Y-Ni-In compound Y3NiIn5 (P31m), neutral Y vacancy defect (Vac_Y), 27-atom cell, μ_i = μ_i(pure element) by DFT-PBEsol → E_f 3.06 eV
W-Mo compound WMo15 (Cmmm), neutral interstitial H atom (H_i), in the tungsten-rich limit, using a cell of 32 atoms by DFT (r2SCAN) → E_f 0.63 eV
Ta-Rh-Ni compound TaRhNi2 (Amm2), neutral interstitial C atom (C_i), 32-atom cell, μ_i = μ_i(pure element) by DFT (r2SCAN) → E_f 1.53 eV
Mg14InBi (P-6m2), neutral Mg vacancy (next to 1 Bi, 1 In and 10 Mg), 48-atom cell, from the pure elements by PET-OMat-S (machine-learned potential) → E_f 0.53 eV